* Ca₃PBr₃ (Pm3̄m): r²SCAN+rVV10 net magnetization 0.00 μB/atom
* MnBO₃ (C2/c): PBE formation enthalpy -1.98 eV/atom
* normal spinel Al₂MgO₄: HSE06 calculated bandgap energy 7.18 eV
* CrF4 (I41md): r²SCAN+U maximal altermagnetic spin-splitting energy 0.10 eV, mean altermagnetic spin-splitting energy ⟨ΔE⟩ 0.024 eV, energy of the lowest non-altermagnetic order relative to the lowest altermagnetic order 5.9 meV per magnetic atom